DFT results

Compound; Case; Theory; Remark; Lower bound of log₁₀(r_A/r_B) with A = O-covered W and B = SiO2 at 150 °C; Upper limit of log10 of the uptake rate on O-covered W over that on SiO2 at 150 °C
W(110)-(2×1)-O (0.5 ML, threefold hollows) vs. amorphous SiO2 with 4.1 OH nm⁻²; initial uptake of bis(cyclopentadienyl)ruthenium with no inhibitor, 10 Pa precursor partial pressure; transition-state theory on rev-vdW-DF2//r²SCAN+rVV10 (no better than guessing on published processes); "this method missed its lab check on sticking probabilities; first steps on ideal surfaces, not a film's selectivity; one patch of a glass that a learned potential made; the limits are for a further step that takes 1 s or no time; the slab has a lower form; this approach missed its lab check on selectivity; uptake on O-covered W may be too high"; 13.9; 15.0